Crystal	Symmetry	Functional	Result
lithium actinium iridium oxide (LiAcIrO<sub>5</sub>)	C2/c	r²SCAN shifted to the HSE06 gap	n<sub>∞</sub> 2.73; ε<sub>inf</sub> 7.48; index of refraction n for 589 nm light 3.25; zero-frequency electronic birefringence Δn(0) 0.054; Δn at 589 nm 0.301; direct-transition absorption onset at α = 1 × 10⁴ cm⁻¹ 1.79 eV
thallium calcium osmium oxide (Tl<sub>2</sub>CaOsO<sub>6</sub>)	C2/m	r²SCAN shifted to the HSE06 gap	n<sub>∞</sub> 3.01; ε<sub>inf</sub> 9.06; index of refraction n for 589 nm light 4.70; zero-frequency electronic birefringence Δn(0) 0.047; Δn at 589 nm 0.138; direct-transition absorption onset at α = 1 × 10⁴ cm⁻¹ 1.87 eV
ordered TlBr<sub>0.5</sub>Cl<sub>0.5</sub>	Fm-3m	r²SCAN shifted to the HSE06 gap+SOC	n<sub>∞</sub> 2.40; ε<sub>inf</sub> 5.74; index of refraction n for 589 nm light 2.60; direct-transition absorption onset at α = 1 × 10⁴ cm⁻¹ 2.34 eV; theoretical absorption onset relative to the band gap 0.51 eV; direct-transition absorption onset at α = 10 × 10⁴ cm⁻¹ 3.52 eV
Cs4RhO5	I4	r²SCAN shifted to the HSE06 gap	n<sub>∞</sub> 2.09; ε<sub>inf</sub> 4.39; index of refraction n for 589 nm light 2.50; zero-frequency electronic birefringence Δn(0) 0.275; Δn at 589 nm 0.619; direct-transition absorption onset at α = 1 × 10⁴ cm⁻¹ 2.16 eV
lithium mercury gallium chloride (Li<sub>2</sub>HgGa<sub>2</sub>Cl<sub>6</sub>)	P-1	r²SCAN+rVV10 shifted to the HSE06 gap	n<sub>∞</sub> 1.80; ε<sub>inf</sub> 3.22; index of refraction n for 589 nm light 1.84; zero-frequency electronic birefringence Δn(0) 0.050; Δn at 589 nm 0.066; Abbe value 22
potassium silver bromide (K<sub>4</sub>AgBr<sub>6</sub>)	P4/mnc	r²SCAN+rVV10 shifted to the HSE06 gap	n<sub>∞</sub> 3.18; ε<sub>inf</sub> 10.1; zero-frequency electronic birefringence Δn(0) 2.802; Δn at 589 nm 1.040; direct-transition absorption onset at α = 1 × 10⁴ cm⁻¹ 0.90 eV; theoretical absorption onset relative to the band gap 0.07 eV
rubidium nickel hydride (Rb<sub>3</sub>NiH<sub>5</sub>)	P4/mbm	r²SCAN shifted to the HSE06 gap	n<sub>∞</sub> 1.70; ε<sub>inf</sub> 2.88; index of refraction n for 589 nm light 1.75; zero-frequency electronic birefringence Δn(0) 0.004; Δn at 589 nm 0.009; Abbe value 17
BiCsSiS<sub>4</sub>	P2<sub>1</sub>/c	r²SCAN shifted to the HSE06 gap+SOC	n<sub>∞</sub> 2.46; ε<sub>inf</sub> 6.03; index of refraction n for 589 nm light 2.71; zero-frequency electronic birefringence Δn(0) 0.140; Δn at 589 nm 0.214; direct-transition absorption onset at α = 1 × 10⁴ cm⁻¹ 2.72 eV